First-principles data

According to optB88-vdW//rev-vdW-DF2, the reaction Mo(PhEt)2* → Mo(PhEt)* + PhEt* on Mo(110) precovered with 9.1 CO per nm² (1.75 nm² cell, PhEt: ethylbenzene) (remark: the same calculation in rev-vdW-DF2 missed its lab check on clean surfaces' barriers; the path may rise further; any barrier to entering the layer is left out; only an estimate, as no saddle converged) has a transition-state energy referenced to the vapour-phase reactant of -1.00 eV.
At the PBEsol level, randomly distributed O interstitials in VSi2 in P6_222 (defect-to-lattice-site ratio 5.8:100, initial spin moments aligned parallel) (remark: the interstitials may not be on their most stable site; not fully relaxed) shows a typical O–O nearest-neighbor distance of 3.58 Å, a typical separation of O from its nearest V neighbour of 1.97 Å, a typical separation of O from its nearest Si neighbour of 1.76 Å, a typical V–V nearest-neighbor distance of 3.04 Å, a typical separation of V from its nearest Si neighbour of 2.47 Å and a typical Si–Si nearest-neighbor distance of 2.47 Å.